{"compound": "K16Si7O12", "space_group": "P-43n", "method": "r²SCAN", "formation energy [eV per atom]": -1.70}
{"compound": "NaOH (caustic soda)", "space_group": "Cmc2₁, no. 36", "method": "PBEsol", "least principal strain coefficient in a field along the polar axis [pC/N]": -13.7, "largest coupling of a shear thickness vibration [%]": 6.9, "largest transverse coefficient e31,f of a clamped film [C/m²]": 0.75, "largest harvesting figure e31,f²/ε [GPa]": 4.9}